First-principles data

r2SCAN run on wurtzite GaN with Be on 6.25% of the cation sites and compensating vacancies on 2.08% of the N sites, stress-free, one quasi-random Ga45Be3N47 cell, uniform polarization reversal through the layered hexagonal structure (remark: the same calculation in r2SCAN+rVV10 missed its lab check; real films switch at far lower fields) finished: intrinsic coercive field from the path's steepest slope (forward) = 41.2 MV/cm, intrinsic coercive field from the path's steepest slope (backward) = 39.6 MV/cm
RPBE//rev-vdW-DF2 run on dissociation of adsorbed MoONCl3 into adsorbed MoOCl3 and N on Mo/N-terminated β-Mo2N(001) (remark: this method puts whole depositions too far uphill) finished: reaction energy (each species adsorbed separately) = -1.54 eV
r2SCAN run on amorphous multicomponent oxide with In, Ga and Zn cations in a mole ratio of 1:3:6, Zn atom (bonded to 4 O; 2.40 Å from the defect) at an O vacancy (charge +2; the missing O was bonded to 1 Ga and 3 Zn; nearest metals Ga at 2.1 Å, Zn at 2.4 Å, Zn at 2.4 Å, Zn at 2.6 Å and Zn at 2.9 Å) (remark: not checked against measurements; a learned potential made the glass; includes a lasting rearrangement of the glass; without the cell's charged background, about 0.2 eV higher per unit of positive charge; with the core hole its sign may differ) finished: initial-state Zn 1s binding-energy shift (relative to its element's mean in the defect-free film) = 0.03 eV, initial-state Zn 1s binding-energy shift (relative to the same atom without the defect) = -0.10 eV
r2SCAN run on amorphous Ga-Zn mixed oxide with a molar Ga-to-Zn ratio of 1:2, O atom (bonded to 2 Ga and 1 Zn; 3.84 Å from the defect) at an O vacancy (charge +2; the missing O was bonded to 4 Zn; nearest metals Zn at 2.2 Å, Zn at 2.6 Å, Zn at 3.0 Å, Ga at 3.1 Å and Zn at 3.2 Å) (remark: not checked against measurements; a learned potential made the glass; without the cell's charged background, about 0.2 eV higher per unit of positive charge; with the core hole its sign may differ) finished: initial-state O 1s binding-energy shift (relative to its element's mean in the defect-free film) = 0.03 eV, initial-state O 1s binding-energy shift (relative to the same atom without the defect) = -0.01 eV
r2SCAN+rVV10 + harmonic transition-state theory on rescaled r2SCAN geometries and vibrations run on AlRu in Pm-3m, No. 221, P hopping between interstitial positions, PH3 and H2 partial pressures of 1 bar each, dilute-solution approximation, compound formation neglected (remark: not checked against measurements) finished: log10 of the permeability in atoms/(m s) (100 °C) = -17.3, log10 of the permeability in atoms/(m s) (400 °C) = 0.6, log10 of the permeability in atoms/(m s) (800 °C) = 9.1
rev-vdW-DF2//r2SCAN+rVV10 run on TiN(111), with a full layer of O in the places of the next N, and H on one O in three, carrying the product of Mo(CO)6 → Mo(CO)5* + CO, reaction Mo(CO)5* + H2 → Mo(CO)5(H2) (which leaves the surface), 0.93 nm² cell (remark: not checked against measurements; the precursor's own reaction is doubtful) finished: activation barrier (from the adsorbed state) = 0.81 eV, transition-state energy (relative to the separated reactants) = 0.70 eV, reaction energy (from the separated reactants to the adsorbed products) = 0.08 eV
r2SCAN+rVV10 run on isolated slab with 8 metal-atom layers built from bulk P21/c HfO2 in the (-101) orientation, 35 Å² surface cell, 1 HF added to each of the top and bottom faces (remark: not checked against measurements; sensitive to the arrangement of H) finished: magnitude of the difference between its faces' vacuum levels = 0.01 eV, change in ionisation energy from the bare film (from the bulk band edge, mean of both faces) = 0.63 eV
ωB97M-V/SMD//B3LYP-D4 run on the aqueous cleavage of the Mo-O bond of MoO2(OH)-OMoO2OH (a cluster model of MoO3) by HF with H3O⁺, 3 further explicit waters, etchant at 1 mol/L, its parts already together, a path on which the metal first binds the new group (remark: this method missed its lab check; rough, as its top isn't a saddle; B3LYP-D4 and ωB97M-V disagree, so the saddle may be misplaced; the metal has fewer neighbors than in many solids, so may react far more easily than its film; the metal may hold too few waters; ωB97M-V's barriers on metals are below measured ones; forms with a further bridge, which can be much lower, were left out) finished: Gibbs energy barrier at 25 °C (largest rise from the reactants or any minimum reached first) = 37.2 kJ/mol, log10 of the Eyring rate per bond in s⁻¹ (25 °C, 1 mol/L of preassociated etchant) = 6.3